Calculated properties

CH₃C(C)O* → CH₂C(C)O* + H* on Ru(101̄5) by rev-vdW-DF2 -> d(C–H) at the transition state for the bond being cleaved 1.46 Å, ν_imag of the transition state (magnitude, slab frozen) 835 cm^-1, q_ads(TS), net Bader charge -0.98 e, ZPE correction to the forward barrier -0.14 eV